Computed values

Task: estimate the LAK on r2SCAN geometries result for a Zn atom (bonded to 4 O; 3.53 Å from the defect) at interstitial H (charge -1; as a hydroxyl; nearest metals Ga at 2.4 Å, In at 2.5 Å, In at 2.8 Å, In at 3.2 Å and Zn at 3.3 Å) in a-InGaZnO₄ (cooling rate 3 K/ps) (remark: such values missed their lab check; a learned potential made the glass; it may ionize in a larger cell; metals trap two of the electrons, and in HSE06 such forms are almost never as stable as charge +1; includes a lasting rearrangement of the glass).
Answer: zinc-67 quadrupolar coupling C_Q -18.9 MHz